Calculations on a Ge atom occupying an As lattice site in Na₃AsS₃ in P2₁3, #198 with HSE06 yield a (0/+) level relative to the valence band maximum of 1.17 eV, a (0/+) level's depth below the conduction band minimum of 2.26 eV, a (−/0) level relative to the valence band maximum of 1.58 eV and a (−/0) level's depth below the conduction band minimum of 1.85 eV.

With r²SCAN+U, we obtain for the (100) surface of CoSn2O5 in Cmcm (ending in half a plane of CoSn2O5 over CoSn2O5) a theoretical surface band gap of 1.37 eV.